Q: What does HSE06 give for BiHgN (space group C2/m)?
A: The calculated band gap including spin-orbit coupling is 0.00 eV.

Task: estimate the r²SCAN result for YIr2Ga2 (space group I4/mmm).
Answer: calculated band gap including spin-orbit coupling 0.00 eV

Task: estimate the r²SCAN result for Y2FePtC (space group P4/mmm).
Answer: calculated band gap including spin-orbit coupling 0.00 eV

Q: What does r²SCAN give for MgPt3Si (space group Cm)?
A: The calculated band gap including spin-orbit coupling is 0.00 eV.

Task: estimate the HSE06 result for h-ditungsten trinitride.
Answer: calculated band gap including spin-orbit coupling 0.00 eV

Task: estimate the r²SCAN+rVV10 result for La8AsTe4S3 (space group R-3m).
Answer: calculated band gap including spin-orbit coupling 0.00 eV

Q: What does r²SCAN give for HfNiAl2 (space group P4/mmm)?
A: The calculated band gap including spin-orbit coupling is 0.00 eV.

Task: estimate the r²SCAN result for MgCu2Au8 (space group C2/m).
Answer: calculated band gap including spin-orbit coupling 0.00 eV

Task: estimate the r²SCAN result for CuAu6 (space group P4/mmm).
Answer: calculated band gap including spin-orbit coupling 0.00 eV

Q: What does r²SCAN give for MgPt2Si (space group Cmcm)?
A: The calculated band gap including spin-orbit coupling is 0.00 eV.

Task: estimate the HSE06 result for Ta3AsSe3 (space group P63/m).
Answer: calculated band gap including spin-orbit coupling 0.00 eV

Task: estimate the r²SCAN+rVV10 result for Ga2SnBi2 (space group I4/mmm).
Answer: calculated band gap including spin-orbit coupling 0.00 eV